Formula  Space group  Theory  Remark  net spin moment [μB per atom]
Cu₃Mg₄HfO₁₂  Im-3, No. 204  DFT (r2SCAN)  the magnetic order is undecided  0.15